Within rev-vdW-DF2, trigonal SnGeTe3 [P-31m] is found to have a volumetric mass density of 6.01 g/cm3, an energy above the convex hull of competing phases of 34 meV atom⁻¹ and a D(E_F) of 0.45 per eV per atom. Within r2SCAN, triclinic GeIrO3 [P-1] is found to have a volumetric mass density of 10.04 g/cm3, an energy above the convex hull of competing phases of 83 meV atom⁻¹, an atomization energy per atom of 5.20 eV/atom and a D(E_F) of 0.22 per eV per atom. GeSe3 [P1] was studied in r²SCAN+rVV10, where its volumetric mass density equals 4.71 g/cm3, its energy above the convex hull of competing phases equals 19 meV atom⁻¹ and its atomization energy per atom equals 3.25 eV/atom. Measurements on Ge0.25Se0.75 (alloy, amorphous) find a density of 4.35 g/cm³. BiOS [Cmce] was studied in r²SCAN+rVV10, where its volumetric mass density equals 7.86 g/cm3, its energy above the convex hull of competing phases equals 115 meV atom⁻¹ and its atomization energy per atom equals 3.71 eV/atom. Within r²SCAN+rVV10, rhombohedral Sb4Te3 [R-3m] is found to have a volumetric mass density of 6.41 g/cm3, an energy above the convex hull of competing phases of 9 meV atom⁻¹, an atomization energy per atom of 2.76 eV/atom and a D(E_F) of 0.03 per eV per atom. Within r2SCAN, orthorhombic SbO5As [P2_12_12_1] is found to have a volumetric mass density of 4.61 g/cm3, an energy above the convex hull of competing phases of -77 meV atom⁻¹ and an atomization energy per atom of 4.19 eV/atom. Within r²SCAN+rVV10, LiCuMgSnSe4 [I-4] is found to have a volumetric mass density of 4.51 g/cm3 and an atomization energy per atom of 3.57 eV/atom. Within r2SCAN, cubic InSc3 is found to have a volumetric mass density of 4.48 g/cm3, an energy above the convex hull of competing phases of 17 meV atom⁻¹, an atomization energy per atom of 3.98 eV/atom and a D(E_F) of 0.60 per eV per atom. Experiment gives InSc3 (hexagonal, P63/mmc) a density of 4.38 g/cm³. tetragonal LuCo intermetallic [I4_1/amd] was studied in r2SCAN, where its volumetric mass density equals 9.98 g/cm3, its energy above the convex hull of competing phases equals 106 meV atom⁻¹, its atomization energy per atom equals 4.63 eV/atom and its D(E_F) equals 0.42 per eV per atom. Within r2SCAN, orthorhombic Ca3TeSe2 [Fddd] is found to have a volumetric mass density of 3.98 g/cm3, an energy above the convex hull of competing phases of 22 meV atom⁻¹ and an atomization energy per atom of 4.43 eV/atom. orthorhombic Hf5Nb3 intermetallic [Pmmn] was studied in r2SCAN, where its volumetric mass density equals 11.71 g/cm3, its energy above the convex hull of competing phases equals 23 meV atom⁻¹, its atomization energy per atom equals 6.37 eV/atom and its D(E_F) equals 0.94 per eV per atom. monoclinic zirconium molybdenum silicide Zr2Mo2Si [C2/m] was studied in r2SCAN, where its volumetric mass density equals 7.53 g/cm3, its energy above the convex hull of competing phases equals 144 meV atom⁻¹, its atomization energy per atom equals 5.84 eV/atom and its D(E_F) equals 0.65 per eV per atom. Within r2SCAN, K2TlGaO4 [I-4] is found to have a volumetric mass density of 5.13 g/cm3, an energy above the convex hull of competing phases of 50 meV atom⁻¹ and an atomization energy per atom of 3.79 eV/atom. Within r2SCAN, tetragonal Mn2HgCd intermetallic [I4/mmm] is found to have a volumetric mass density of 9.75 g/cm3, an energy above the convex hull of competing phases of 52 meV atom⁻¹, an atomization energy per atom of 1.95 eV/atom and a D(E_F) of 0.44 per eV per atom. cubic calcium yttrium oxide CaY2O4 [Fd-3m] was studied in r2SCAN, where its volumetric mass density equals 4.23 g/cm3, its energy above the convex hull of competing phases equals 57 meV atom⁻¹ and its atomization energy per atom equals 6.73 eV/atom. Within r²SCAN+U, triclinic nickel molybdenum oxide Ni2MoO5 [P-1] is found to have a volumetric mass density of 5.21 g/cm3 and an energy above the convex hull of competing phases of 62 meV atom⁻¹. BaTiO [Cmcm] was studied in r2SCAN, where its volumetric mass density equals 4.28 g/cm3, its atomization energy per atom equals 5.05 eV/atom and its D(E_F) equals 0.32 per eV per atom. monoclinic rubidium copper palladium sulfide Rb6Cu4Pd5S12 [C2/m] was studied in r²SCAN+rVV10, where its volumetric mass density equals 4.35 g/cm3, its energy above the convex hull of competing phases equals 48 meV atom⁻¹ and its atomization energy per atom equals 3.74 eV/atom. hexagonal titanium nickel germanide TiNiGe [P6_3mc] was studied in r2SCAN, where its volumetric mass density equals 7.08 g/cm3, its atomization energy per atom equals 5.11 eV/atom and its D(E_F) equals 0.231 per eV per atom. Measurements on TiNiGe (NiTiSi type, Pnma) find a density of 7.11 g/cm³ (293 K, X-ray density, X-ray diffraction). Within r²SCAN+rVV10, rhombohedral lithium neodymium antimonide Li3Nd3Sb4 [R3m] (non-spin-polarized) is found to have a volumetric mass density of 5.66 g/cm3 and a D(E_F) of 0.043 per eV per atom. Within r2SCAN, HfAlC [P3] is found to have a volumetric mass density of 8.63 g/cm3, an energy above the convex hull of competing phases of 41 meV atom⁻¹, an atomization energy per atom of 6.56 eV/atom and a D(E_F) of 0.11 per eV per atom. Within r2SCAN, triclinic tungsten boride WB6 [P-1] is found to have a volumetric mass density of 7.05 g/cm3, an energy above the convex hull of competing phases of 80 meV atom⁻¹, an atomization energy per atom of 6.54 eV/atom and a D(E_F) of 0.07 per eV per atom. tetragonal barium lanthanum oxide BaLa3O3 [P4/nmm] was studied in r2SCAN, where its volumetric mass density equals 5.84 g/cm3, its energy above the convex hull of competing phases equals 41 meV atom⁻¹, its atomization energy per atom equals 5.78 eV/atom and its D(E_F) equals 0.55 per eV per atom. Within r²SCAN+rVV10, orthorhombic tantalum palladium selenide TaPd2Se4 [Pmc2_1] is found to have a volumetric mass density of 7.59 g/cm3, an energy above the convex hull of competing phases of 52 meV atom⁻¹ and an atomization energy per atom of 4.61 eV/atom. Within r²SCAN+rVV10, triclinic gallium molybdenum selenide Ga2MoSe6 [P1] is found to have a volumetric mass density of 5.27 g/cm3, an energy above the convex hull of competing phases of 113 meV atom⁻¹ and an atomization energy per atom of 3.67 eV/atom. Within r²SCAN+U, monoclinic lithium nickel iron oxide Li2NiFe2O5 [C2/m] is found to have a volumetric mass density of 4.82 g/cm3 and an energy above the convex hull of competing phases of 17 meV atom⁻¹. orthorhombic niobium rhodium arsenide Nb3Rh2As2 [Pmc2_1] was studied in r²SCAN+rVV10, where its volumetric mass density equals 9.56 g/cm3, its energy above the convex hull of competing phases equals 89 meV atom⁻¹, its atomization energy per atom equals 6.06 eV/atom and its D(E_F) equals 0.68 per eV per atom. Within r2SCAN, Y2Sc3Ni3 [Pbcm] is found to have a volumetric mass density of 5.05 g/cm3, an energy above the convex hull of competing phases of 63 meV atom⁻¹, an atomization energy per atom of 4.57 eV/atom and a D(E_F) of 1.09 per eV per atom. Within r²SCAN+rVV10, trigonal bismuth palladium zirconium sulfide BiPd2ZrS6 [P-3m1] is found to have a volumetric mass density of 5.45 g/cm3, an energy above the convex hull of competing phases of 192 meV atom⁻¹, an atomization energy per atom of 4.25 eV/atom and a D(E_F) of 0.55 per eV per atom. Within r²SCAN+rVV10, triclinic NiAgZnBi2 intermetallic [P1] is found to have a volumetric mass density of 9.72 g/cm3, an energy above the convex hull of competing phases of 81 meV atom⁻¹, an atomization energy per atom of 2.99 eV/atom and a D(E_F) of 0.36 per eV per atom. BaNi2Fe2N4 [C2/c] was studied in r2SCAN, where its volumetric mass density equals 5.49 g/cm3, its energy above the convex hull of competing phases equals 85 meV atom⁻¹, its atomization energy per atom equals 4.69 eV/atom and its D(E_F) equals 0.37 per eV per atom. hexagonal TiAu6 intermetallic [P6_3/m] was studied in r2SCAN, where its volumetric mass density equals 16.97 g/cm3, its energy above the convex hull of competing phases equals 50 meV atom⁻¹, its atomization energy per atom equals 3.77 eV/atom and its D(E_F) equals 0.46 per eV per atom.